GaRbCs2F6 in Fm-3m | r2SCAN | optical dielectric constant 2.21 | wavenumber of the lowest optical phonon at the Γ point 45 cm^-1 | highest Γ-point phonon frequency including LO–TO splitting 532 cm^-1
ZrPdSn in F-43m | r2SCAN | optical dielectric constant 18.31 | wavenumber of the lowest optical phonon at the Γ point 173 cm^-1 | frequency of the highest phonon mode 215 cm^-1
Ti5Ca6GeO18 in P21 | r2SCAN | optical dielectric constant 5.33 | wavenumber of the lowest optical phonon at the Γ point 100 cm^-1 | highest Γ-point phonon frequency including LO–TO splitting 819 cm^-1 | average polar-mode frequency ⟨ω⟩ 122 cm^-1
LaSBr (lanthanum sulfide bromide) in Pmn21 | PBE | optical dielectric constant 5.22 | wavenumber of the lowest optical phonon at the Γ point 40 cm^-1 | highest Γ-point phonon frequency including LO–TO splitting 294 cm^-1 | average polar-mode frequency ⟨ω⟩ 89 cm^-1
BeB2Se4 in I-4 | r2SCAN | optical dielectric constant 7.04 | wavenumber of the lowest optical phonon at the Γ point 140 cm^-1 | highest Γ-point phonon frequency including LO–TO splitting 645 cm^-1 | Pekar factor 1/ε∞ − 1/ε_0 0.0213
PdBrF in P2/c | r2SCAN | optical dielectric constant 7.08
Cd4KP3 in R-3m | r2SCAN | optical dielectric constant 10.20 | wavenumber of the lowest optical phonon at the Γ point 42 cm^-1 | highest Γ-point phonon frequency including LO–TO splitting 297 cm^-1 | average polar-mode frequency ⟨ω⟩ 77 cm^-1
MgPbSe2 in P3m1 | r2SCAN | optical dielectric constant 6.96
MoZr2O6F2 in Cmm2 | r2SCAN | optical dielectric constant 4.59
LiAlH4 (LAH) in I-4 | r2SCAN | optical dielectric constant 2.23 | wavenumber of the lowest optical phonon at the Γ point 242 cm^-1 | highest Γ-point phonon frequency including LO–TO splitting 1898 cm^-1 | average polar-mode frequency ⟨ω⟩ 449 cm^-1
BiKO2 in C2/c | r2SCAN | optical dielectric constant 3.95 | wavenumber of the lowest optical phonon at the Γ point 66 cm^-1 | highest Γ-point phonon frequency including LO–TO splitting 590 cm^-1
AlBe7Li5K8F30 in Pmm2 | r2SCAN | optical dielectric constant 1.69
SrV2O6 in C2/m | r2SCAN | optical dielectric constant 3.74
lambda-Ta2O5 in Pbam | r2SCAN | optical dielectric constant 5.32 | lowest optic-mode frequency ω_opt,min 58 cm^-1 | highest Γ-point phonon frequency including LO–TO splitting 957 cm^-1 | maximum principal refractive index n_max 2.49 | largest principal value of Z*(Ta) 9.11 e [experiment: Ta2O5 (phase not stated): electronic permittivity = 4.84 (refractive index squared)]
Lu2KF7 in Cmmm | r2SCAN | optical dielectric constant 2.11 | wavenumber of the lowest optical phonon at the Γ point 47 cm^-1 | highest Γ-point phonon frequency including LO–TO splitting 558 cm^-1
Be2LiRbF6 in P1 | r2SCAN | optical dielectric constant 1.89